DFT results

the Σ21 (541)[-111] symmetric tilt grain boundary in bcc Fe
functional: DFT (r2SCAN)
remark: r2SCAN probably overstates its magnetism
shortest Fe-Fe distance: 2.29 Å